Simulation summary

[r2SCAN with the gap of HSE06, with independent particles] GaSiO3 (space group C2/c): highest principal long-wave refractive index = 1.92, energy of the single oscillator that stands for its dispersion = 8.8 eV
[r2SCAN with the gap of HSE06, with independent particles] CaGeTe2 (space group Pm): highest principal long-wave refractive index = 3.75, energy of the single oscillator that stands for its dispersion = 2.5 eV
[r2SCAN with the gap of HSE06, with independent particles] KBa4Bi3O (space group I4/mcm): highest principal long-wave refractive index = 2.85, energy of the single oscillator that stands for its dispersion = 3.4 eV
[r2SCAN with the gap of HSE06, with independent particles] YAP (yttrium orthoaluminate): highest principal long-wave refractive index = 1.91, energy of the single oscillator that stands for its dispersion = 12.0 eV
[r2SCAN with the gap of HSE06, with independent particles] Ca3Zr2O7 (space group Cmcm): highest principal long-wave refractive index = 1.96, energy of the single oscillator that stands for its dispersion = 9.5 eV
[r2SCAN with the gap of HSE06, with independent particles] orthorhombic perovskite calcium zirconate: highest principal long-wave refractive index = 1.99, energy of the single oscillator that stands for its dispersion = 9.7 eV
[r2SCAN with the gap of HSE06, with independent particles] Li4Ca3Ge2N6 (space group C2/m): highest principal long-wave refractive index = 2.19, energy of the single oscillator that stands for its dispersion = 7.5 eV
[r2SCAN+rVV10 with the gap of HSE06, with independent particles] SbSe2 (space group C2/m): highest principal long-wave refractive index = 4.03, energy of the single oscillator that stands for its dispersion = 2.7 eV
[r2SCAN with the gap of HSE06, with independent particles] corundum (alumina): highest principal long-wave refractive index = 1.71, energy of the single oscillator that stands for its dispersion = 15.1 eV
[r2SCAN with the gap of HSE06, with independent particles] lithium calcium germanate (space group I-42m): highest principal long-wave refractive index = 1.74, energy of the single oscillator that stands for its dispersion = 11.2 eV
[r2SCAN with the gap of HSE06, with independent particles] Ba3Sc4O9 (space group R-3): highest principal long-wave refractive index = 2.04, energy of the single oscillator that stands for its dispersion = 9.2 eV
[r2SCAN with the gap of HSE06, with independent particles] diamond cubic silicon: highest principal long-wave refractive index = 3.26, energy of the single oscillator that stands for its dispersion = 4.8 eV
[r2SCAN with the gap of HSE06, with independent particles] Sr3Al2O6 (space group I4/mmm): highest principal long-wave refractive index = 1.82, energy of the single oscillator that stands for its dispersion = 10.9 eV
[r2SCAN with the gap of HSE06, with independent particles] Na3LaO3 (space group Pm-3m): highest principal long-wave refractive index = 1.77, energy of the single oscillator that stands for its dispersion = 7.3 eV
[r2SCAN with the gap of HSE06, with independent particles] PbTi3O7 (space group P21/m): highest principal long-wave refractive index = 2.36, energy of the single oscillator that stands for its dispersion = 7.1 eV
[r2SCAN with the gap of HSE06, with independent particles] barium zincate (space group P3121): highest principal long-wave refractive index = 1.91, energy of the single oscillator that stands for its dispersion = 8.9 eV
[r2SCAN with the gap of HSE06, with independent particles] Bi3(TeO6)(BO3) (space group P63): highest principal long-wave refractive index = 2.11, energy of the single oscillator that stands for its dispersion = 7.8 eV
[r2SCAN with the gap of HSE06, with independent particles] MgCd2Te3 (space group Cc): highest principal long-wave refractive index = 2.52, energy of the single oscillator that stands for its dispersion = 4.8 eV